r2SCAN+rVV10 run on non-crystalline Al2O3 with 7.2 F atoms per square nanometre, reaction Al* + 3 F* + 2 Hhfac(g) → Al vacancy + AlF(hfac)2(g) + 2 HF(g) at a top Al atom (originally bonded to 2 O and 2 F), 1.11 nm² surface cell (remark: this method missed its lab check on which materials etch; one patch of a glass that a learned potential made; the surface is metastable, as it has a lower form) finished: overall reaction energy per atom removed = 2.25 eV
RPBE//r2SCAN+rVV10 run on HfF4 surface with (100) orientation, reaction Hf* + 4 F* + 4 Hhfac(g) → Hf vacancy + Hf(hfac)4(g) + 4 HF(g) at a top Hf atom (originally bonded to 6 F), 1.52 nm² surface cell (remark: r2SCAN+rVV10 missed its lab check on which materials etch) finished: overall reaction energy per atom removed = 2.11 eV